substitutional F on the O site in amorphous Ga-Zn-O (Ga:Zn = 1:2), O site with Ga–O = 1.87 Å and Zn–O = 1.99, 2.20, 2.21 Å before defect formation; DD-PBE0 (remark: a learned potential made the glass; not checked against measurements; one site in one model); Fermi level, counted upwards from the conduction band minimum, at which the ion takes two electrons and parts into a neutral O vacancy and a distant ion (charge +1): -0.47 eV
F_O defect in a-In-Ga-Zn-O with a cation ratio of In:Ga:Zn = 4:1:1, on O site, pre-defect bond distances to Ga/In/In = 1.82/2.11/2.17 Å; r2SCAN (remark: a learned potential made the glass; not checked against measurements; one site in one model); Fermi level, counted upwards from the conduction band minimum, at which the ion takes two electrons and parts into a neutral O vacancy and a distant ion (charge +1): 0.87 eV
F on O's site in amorphous In-Ga-Zn oxide (In:Ga:Zn = 1:3:6), at an O site originally bonded to Zn at 1.92 Å, Zn at 1.97 Å, Ga at 2.03 Å, In at 2.23 Å; DD-PBE0 (remark: a learned potential made the glass; not checked against measurements; one site in one model; a lower form of another sort isn't counted); Fermi level, counted upwards from the conduction band minimum, at which the ion takes two electrons and parts into a neutral O vacancy and a distant ion (charge +1): -0.01 eV
F on O's site in amorphous In2O3, at an O site originally bonded to In at 2.12 Å, In at 2.13 Å, In at 2.26 Å, In at 2.36 Å; HSE06 (relaxed in HSE06) (remark: a learned potential made the glass; not checked against measurements; one site in one model); Fermi level, counted upwards from the conduction band minimum, at which the ion takes two electrons and parts into a neutral O vacancy and a distant ion (charge +1): 0.65 eV
single Cl-for-O substitution in amorphous-phase Ga2O3, Ga–O bond distances of 1.81, 1.87 and 1.92 Å at this oxygen site before the defect is introduced; HSE06 (remark: a learned potential made the glass; not checked against measurements; one site in one model); Fermi level, counted upwards from the conduction band minimum, at which the ion takes two electrons and parts into a neutral O vacancy and a distant ion (charge +1): -0.69 eV
substitutional Cl on the O site in amorphous Ga-Zn-O (Ga:Zn = 2:1), O position, pre-defect bond distances (Å): 1.94 (Ga), 1.97 (Zn), 1.98 (Zn), 2.13 (Ga); HSE06 (relaxed in HSE06) (remark: a learned potential made the glass; not checked against measurements; one site in one model); Fermi level, counted upwards from the conduction band minimum, at which the ion takes two electrons and parts into a neutral O vacancy and a distant ion (charge +1): -0.11 eV
F on O's site in amorphous In-Ga oxide (In:Ga = 1:5), at an O site originally bonded to Ga at 1.80 Å, Ga at 1.85 Å, Ga at 1.95 Å; HSE06 (remark: a learned potential made the glass; not checked against measurements; one site in one model); Fermi level, counted upwards from the conduction band minimum, at which the ion takes two electrons and parts into a neutral O vacancy and a distant ion (charge +1): -0.07 eV
substitutional F on the O site in amorphous In-Ga-O (In:Ga = 2:1), at an O site with original Ga–O bonds of 1.87 and 1.89 Å and In–O bonds of 2.41 and 2.47 Å; DD-PBE0 (remark: a learned potential made the glass; not checked against measurements; one site in one model; includes a lasting rearrangement of the glass); Fermi level, counted upwards from the conduction band minimum, at which the ion takes two electrons and parts into a neutral O vacancy and a distant ion (charge +1): 0.64 eV
F on O's site in amorphous In-Ga-Zn oxide (In:Ga:Zn = 3:1:2), at an O site originally bonded to In at 2.07 Å, In at 2.13 Å, In at 2.15 Å; HISS (remark: a learned potential made the glass; not checked against measurements; one site in one model; includes a lasting rearrangement of the glass); Fermi level, counted upwards from the conduction band minimum, at which the ion takes two electrons and parts into a neutral O vacancy and a distant ion (charge +1): 0.72 eV
Cl_O defect in a-In-Ga-Zn-O with a cation ratio of In:Ga:Zn = 1:1:2, O position, pre-defect bond distances (Å): 2.04 (In), 2.07 (Zn), 2.10 (Zn), 2.17 (In); r2SCAN (remark: a learned potential made the glass; not checked against measurements; one site in one model; includes a lasting rearrangement of the glass); Fermi level, counted upwards from the conduction band minimum, at which the ion takes two electrons and parts into a neutral O vacancy and a distant ion (charge +1): 0.76 eV
F on O's site in amorphous In-Zn oxide (In:Zn = 1:1), at an O site originally bonded to Zn at 1.93 Å, In at 2.11 Å, In at 2.13 Å, In at 2.62 Å; r2SCAN (remark: a learned potential made the glass; not checked against measurements; one site in one model); Fermi level, counted upwards from the conduction band minimum, at which the ion takes two electrons and parts into a neutral O vacancy and a distant ion (charge +1): 0.79 eV
F on O's site in amorphous Ga-Zn oxide (Ga:Zn = 5:1), at an O site originally bonded to Ga at 1.87 Å, Ga at 1.93 Å, Ga at 1.95 Å; DD-PBE0 (remark: a learned potential made the glass; not checked against measurements; one site in one model; includes a lasting rearrangement of the glass); Fermi level, counted upwards from the conduction band minimum, at which the ion takes two electrons and parts into a neutral O vacancy and a distant ion (charge +1): -0.41 eV
F occupying the oxygen site in a-InGaZnO4 cooled from the melt at 270 K/ps, O position, pre-defect bond distances (Å): 1.87 (Ga), 2.03 (Zn), 2.05 (Zn), 2.26 (In); DD-PBE0 (remark: a learned potential made the glass; not checked against measurements; one site in one model; may include the glass's own relaxation; includes a lasting rearrangement of the glass); Fermi level, counted upwards from the conduction band minimum, at which the ion takes two electrons and parts into a neutral O vacancy and a distant ion (charge +1): 0.21 eV
substitutional Cl on the O site in amorphous In-Zn-O (In:Zn = 1:5), at an O site with original Zn–O bonds of 1.98 and 2.01 Å and In–O bonds of 2.16 and 2.23 Å; HISS (remark: a learned potential made the glass; not checked against measurements; one site in one model; may include the glass's own relaxation); Fermi level, counted upwards from the conduction band minimum, at which the ion takes two electrons and parts into a neutral O vacancy and a distant ion (charge +1): 0.68 eV
F on O's site in amorphous In-Ga-Zn oxide (In:Ga:Zn = 2:1:2), at an O site originally bonded to Ga at 1.90 Å, Zn at 2.05 Å, Zn at 2.05 Å, Zn at 2.05 Å; HSE06 (relaxed in HSE06) (remark: a learned potential made the glass; not checked against measurements; one site in one model); Fermi level, counted upwards from the conduction band minimum, at which the ion takes two electrons and parts into a neutral O vacancy and a distant ion (charge +1): 0.88 eV
F_O defect in a-In-Ga-Zn-O with a cation ratio of In:Ga:Zn = 4:2:3, averaged over sites; HSE06 (relaxed in HSE06) (remark: a learned potential made the glass; not checked against measurements; some of the neutral vacancies are shallow in r2SCAN, and may ionise in a larger cell); Fermi level, counted upwards from the conduction band minimum, at which the ion takes two electrons and parts into a neutral O vacancy and a distant ion (charge +1): 0.62 eV